{"compound": "trigonal Ta4C3Se2", "space_group": "#164", "method": "r2SCAN+D4", "calculated density [g cm⁻³]": 11.69, "energy relative to the most stable decomposition products [meV per atom]": 31, "DOS(EF) [per eV per atom]": 0.10}
{"compound": "orthorhombic Rb4Ba3BiC4O12SeF3 (011) surface", "space_group": "#25", "method": "r2SCAN+rVV10", "remark": "may be polar", "surface energy γ [J/m²]": 0.4}
{"compound": "cubic AlNiSi", "space_group": "#216", "method": "DFT (r2SCAN)", "reflectance contrast between polarisations at 633 nm [points]": 0, "mean interband contribution to Im ε between 800 and 2500 nm": 6.8, "mean absorption cross section per unit volume of a small sphere in water at wavelengths from 700 to 1350 nm [μm² per μm³]": 4.7, "mean absorption cross section per unit volume of a small sphere in water at wavelengths from 400 to 700 nm [μm² per μm³]": 20.0}
{"compound": "monoclinic Bi3LaSr3", "space_group": "#9", "method": "r2SCAN+rVV10", "average volume per atom [Å³/atom]": 36}
{"compound": "Hf3As2Se9", "space_group": "P31m", "method": "r2SCAN+D4", "average volume per atom [Å³/atom]": 28}
{"compound": "CrO2", "space_group": "Pbcn", "observed": "CrO2 (P42/mnm): density = 4.9 g/cm³, cohesive energy = 5.16 eV per atom", "method": "r2SCAN+rVV10", "calculated density [g cm⁻³]": 5.04, "energy relative to the most stable decomposition products [meV per atom]": 34, "E_coh per atom [eV atom⁻¹]": 5.36, "DOS(EF) [per eV per atom]": 0.22}
{"compound": "zinc blende gallium monoarsenide", "space_group": "#216", "system": "carriers: electrons", "method": "PBEsol, with HSE06's band energies", "electron mobility μe along the most favorable axis, from full electron–phonon matrix elements [cm²/(V s)]": 13000, "weighted electron mobility μ(m*_DOS/me)^(3/2) [cm²/(V s)]": 210, "momentum relaxation time τm of electrons [fs]": 520, "magnitude of the thermoelectric power α for electron doping of 10¹⁸ cm⁻³ within that model [μV K⁻¹]": 130, "share of electron resistivity from LA and TA phonon scattering (nearest 5%) [%]": 15, "electron density-of-states effective mass (HSE06) [mₑ]": 0.06}
{"compound": "orthorhombic aluminium antimonate", "space_group": "#35", "method": "hybrid DFT (HSE06)", "formation enthalpy [eV atom⁻¹]": -2.1}
{"compound": "NaLuF4", "space_group": "P-3", "method": "DFT (r2SCAN)", "calculated density [g cm⁻³]": 6.55, "energy relative to the most stable decomposition products [meV per atom]": 6, "E_coh per atom [eV atom⁻¹]": 5.43}
{"compound": "orthorhombic AlYSi2", "space_group": "#63", "method": "r2SCAN+rVV10", "formation enthalpy [eV atom⁻¹]": -0.4}
{"compound": "orthorhombic Al2MgSiP4 (110) surface", "space_group": "#26", "method": "r2SCAN+rVV10", "surface energy γ [J/m²]": 1.1}
{"compound": "tetragonal ZnPt2H", "space_group": "#119", "method": "DFT (r2SCAN)", "formation enthalpy [eV atom⁻¹]": -0.2}
{"compound": "monoclinic Al2KGeAs (11-1) surface", "space_group": "#10", "method": "r2SCAN+rVV10", "surface energy γ [J/m²]": 0.6}
{"compound": "monoclinic Nb3Ti2Hf", "space_group": "#12", "method": "DFT-PBEsol", "formation enthalpy [eV atom⁻¹]": 0.1}
{"compound": "monoclinic CoMnSi4", "space_group": "#12", "method": "DFT (r2SCAN)", "B0 [GPa]": 189}
{"compound": "orthorhombic nickel monogermanide", "space_group": "#62", "method": "phonons alone in PBEsol, at 300 K", "electron λ_mfp(300 K) [nm]": 13.8}
{"compound": "LiLaCu2O4", "space_group": "I4/mmm", "method": "r2SCAN+U", "average volume per atom [Å³/atom]": 12}
{"compound": "β-gallium mononitride", "observed": "band gap = 3.23 eV (β, 300 K, direct)", "method": "hybrid DFT (HSE06)", "calculated band gap [eV]": 3.0}
{"compound": "monoclinic Tl2SiTe2Se", "space_group": "#14", "system": "temperature: 600, bands: hse06, carriers: electrons, doping: 19", "method": "AMSET without the carriers' screening of phonons (r2SCAN's bands fitted to HSE06's, with spin-orbit coupling)", "electron mobility at 600 K (AMSET) [cm²/(V s)]": 13, "AMSET electron mobility along the second-best axis at 600 K [cm²/(V s)]": 8, "relative contribution of polar optical phonons to electron scattering in the pure crystal at 600 K [%]": 95, "Fröhlich scattering rate for electrons in the pristine material at 600 K [per ps]": 210.1, "electron mobility at n = 10¹⁹ cm⁻³ and 600 K (AMSET) [cm²/(V s)]": 12, "AMSET n-type conductivity at 600 K for n = 10¹⁹ cm⁻³ [S/cm]": 20}
{"compound": "tetragonal Ta3B2 (211) surface", "space_group": "#127", "method": "DFT (r2SCAN)", "work function φ [eV]": 4.1}
{"compound": "triclinic VHgAg3O4", "space_group": "#1", "method": "DFT (r2SCAN)", "average volume per atom [Å³/atom]": 15}
{"compound": "orthorhombic ErSCl", "space_group": "#59", "method": "r2SCAN+rVV10", "rigidity modulus [GPa]": 20, "Young's modulus (Y) [GPa]": 50}
{"compound": "LiScBi", "space_group": "F-43m", "method": "DFT (r2SCAN)", "magnetic moment [Bohr magnetons per atom]": 0.0}
{"compound": "BeAl2SiP4", "space_group": "I-4", "system": "(211) surface", "method": "DFT (r2SCAN)", "surface energy γ [J/m²]": 1.2}